Crystal	Space group	Case	Theory	Remark	Result
cubic TiTlCs$_{2}$Cl$_{6}$	Fm$\bar{3}$m	Pt$_{Ti}$, 1 in every 4 substituted	DFT-PBEsol	doubtful: the cell's symmetry or starting geometry may have kept it from a lower structure	net spin moment of the cell 2 μB; largest spin moment on one atom 0.642 μB
trigonal MnTlSbI$_{6}$	P312	neutral Vac$_{I}$, supercell of 27 atoms	optB88-vdW	doubtful: the moment doesn't fit the electron count, so bands are partly filled on this k-mesh	net spin moment of the cell 15 μB; largest spin moment on one atom 4.570 μB
ilmenite-type ZnSiO$_{3}$	R$\bar{3}$	Pt$_{Zn}$, with 7.14% platinum	DFT (r2SCAN)	-	net spin moment of the cell 2 μB; largest spin moment on one atom 1.277 μB
trigonal Cd$_{3}$Mg$_{3}$Se$_{4}$Te$_{2}$	P3m1	As$_{Te}$ (next to 4 Cd), 1 in every 8 substituted	DFT-PBEsol	doubtful: the moment doesn't fit the electron count, so bands are partly filled on this k-mesh	net spin moment of the cell 0.556 μB; largest spin moment on one atom 0.143 μB
ordered Sc$_{2}$Hf$_{0.5}$Ti$_{0.5}$O$_{5}$	Cm, monoclinic	Hg at the Sc position (site 1 of 4), 1 in 12	DFT-PBEsol	-	net spin moment of the cell 1 μB; largest spin moment on one atom 0.249 μB
monoclinic CaRbBrI$_{2}$	P2$_{1}$/m	Se$_{Br}$, 1 in every 6 substituted	DFT (LDA)	-	net spin moment of the cell 1 μB; largest spin moment on one atom 0.804 μB
orthorhombic TlCsBr$_{4}$	P2$_{1}$2$_{1}$2$_{1}$	Se$_{Br}$ (site 1 of 4), with 6.25% selenium	DFT-PBEsol	doubtful	net spin moment of the cell 0.333 μB; largest spin moment on one atom 0.146 μB
cubic Zr$_{2}$La$_{2}$O$_{7}$	Fd$\bar{3}$m	Rh$_{Zr}$, 1 in every 8 substituted	DFT (r2SCAN)	-	net spin moment of the cell 1 μB; largest spin moment on one atom 0.644 μB
paramelaconite (Cu$_{4}$O$_{3}$)	-	As$_{O}$ (site 2 of 2), with 8.33% arsenic	hybrid DFT (HSE06)	doubtful	net spin moment of the cell 3 μB; largest spin moment on one atom 0.686 μB
Ca2SnO4	Pbam	Mg substituting for Sn, 1 in 4	N12	-	net spin moment of the cell 1.999 μB; largest spin moment on one atom 0.353 μB
tetragonal Ga$_{5}$MnZr	P4/mmm	Pb$_{Ga}$ (12-fold site), 1 in every 20 substituted	DFT (r2SCAN)	doubtful	net spin moment of the cell 9.806 μB
CaSi2O5	P-1	V substituting for Si (site 5 of 5), 1 in 8	DFT (r2SCAN)	-	net spin moment of the cell 1 μB; largest spin moment on one atom 0.774 μB